Computed values

[r²SCAN+rVV10] orthorhombic ScPoBr (#59): mean on site force constant (Sc) = 95 N/m, mean on site force constant (Po) = 88 N/m, mean on site force constant (Br) = 58 N/m
[r2SCAN] NiAs-type chromium monoantimonide: mean on site force constant (Cr) = 132 N/m, mean on site force constant (Sb) = 125 N/m
[r2SCAN] hexagonal SnMgNa2 (#194): mean on site force constant (Na) = 27 N/m, mean on site force constant (Mg) = 59 N/m, mean on site force constant (Sn) = 70 N/m
[r2SCAN] rhombohedral hexalithium uranate (Li6UO6) (#166): mean on site force constant (Li) = 84 N/m, mean on site force constant (U) = 696 N/m, mean on site force constant (O) = 175 N/m
[r²SCAN+U] Ca7NiIr2O12 (R32): mean on site force constant (Ca) = 118 N/m, mean on site force constant (Ni) = 103 N/m, mean on site force constant (Ir) = 681 N/m, mean on site force constant (O) = 161 N/m
[r²SCAN+U] Rb2NaVOF5 (I4mm): mean on site force constant (Rb) = 46 N/m, mean on site force constant (Na) = 60 N/m, mean on site force constant (V) = 535 N/m, mean on site force constant (O) = 262 N/m, mean on site force constant (F) = 99 N/m
[r2SCAN] NiAs-type magnesium selenide: mean on site force constant (Mg) = 68 N/m, mean on site force constant (Se) = 99 N/m
[r2SCAN] La3WO6(BO3) (P63): mean on site force constant (La) = 188 N/m, mean on site force constant (W) = 663 N/m, mean on site force constant (B) = 612 N/m, mean on site force constant (O) = 233 N/m
[r²SCAN+rVV10] monoclinic VSe3 (#11): mean on site force constant (V) = 179 N/m, mean on site force constant (Se) = 129 N/m
[r2SCAN] double perovskite IrCaSr2O6: mean on site force constant (Sr) = 97 N/m, mean on site force constant (Ca) = 173 N/m, mean on site force constant (Ir) = 742 N/m, mean on site force constant (O) = 184 N/m
[r2SCAN] orthorhombic CdCu2SiTe2S2 (#42): mean on site force constant (Cu) = 56 N/m, mean on site force constant (Cd) = 74 N/m, mean on site force constant (Si) = 218 N/m, mean on site force constant (Te) = 143 N/m, mean on site force constant (S) = 133 N/m
[r²SCAN+U] monoclinic BaCaVO9P2 (#14): mean on site force constant (Ba) = 77 N/m, mean on site force constant (Ca) = 124 N/m, mean on site force constant (V) = 532 N/m, mean on site force constant (P) = 1004 N/m, mean on site force constant (O) = 327 N/m
[r2SCAN] trigonal Ti6O (#163): mean on site force constant (Ti) = 158 N/m, mean on site force constant (O) = 204 N/m
[r2SCAN] trigonal Ti3O (#163): mean on site force constant (Ti) = 189 N/m, mean on site force constant (O) = 184 N/m
[r²SCAN+U+rVV10] hexagonal Mo2Cs3Br9 (#194): mean on site force constant (Cs) = 23 N/m, mean on site force constant (Mo) = 209 N/m, mean on site force constant (Br) = 68 N/m
[r²SCAN+rVV10] rhombohedral GaHgSbTe (#160): mean on site force constant (Hg) = 73 N/m, mean on site force constant (Ga) = 118 N/m, mean on site force constant (Sb) = 141 N/m, mean on site force constant (Te) = 110 N/m
[r²SCAN+rVV10] trigonal Sb2Se (#164): mean on site force constant (Sb) = 91 N/m, mean on site force constant (Se) = 58 N/m
[r²SCAN+rVV10] triclinic Fe(C3H6O)2(SCN)2 (#2): mean on site force constant (N) = 617 N/m, mean on site force constant (H) = 222 N/m, mean on site force constant (Fe) = 126 N/m, mean on site force constant (C) = 809 N/m, mean on site force constant (O) = 455 N/m, mean on site force constant (S) = 220 N/m
[r2SCAN] orthorhombic La2Ba2O5 (#62): mean on site force constant (Ba) = 92 N/m, mean on site force constant (La) = 198 N/m, mean on site force constant (O) = 94 N/m
[r2SCAN] orthorhombic AlNi2Tm2 (#71): mean on site force constant (Tm) = 98 N/m, mean on site force constant (Ni) = 79 N/m, mean on site force constant (Al) = 117 N/m
[r²SCAN+U] monoclinic MoCaSbO6 (#15): mean on site force constant (Ca) = 94 N/m, mean on site force constant (Mo) = 522 N/m, mean on site force constant (Sb) = 578 N/m, mean on site force constant (O) = 220 N/m
[r2SCAN] rhombohedral CaScB2O6 (#148): mean on site force constant (Ca) = 91 N/m, mean on site force constant (Sc) = 126 N/m, mean on site force constant (B) = 516 N/m, mean on site force constant (O) = 277 N/m
[r2SCAN] cubic Cr4GeSe8 (#216): mean on site force constant (Cr) = 162 N/m, mean on site force constant (Ge) = 157 N/m, mean on site force constant (Se) = 121 N/m
[r²SCAN+U] triclinic SnSc2FeO6 (#1): mean on site force constant (Fe) = 141 N/m, mean on site force constant (Sc) = 246 N/m, mean on site force constant (Sn) = 418 N/m, mean on site force constant (O) = 191 N/m